DFT results

We ran DFT-r2SCAN on GdFe2Ge2 in I4/mmm and found that its Re(ε) at 633 nm is 0.01 and its optical dielectric constant (imaginary part, 633 nm) is 17.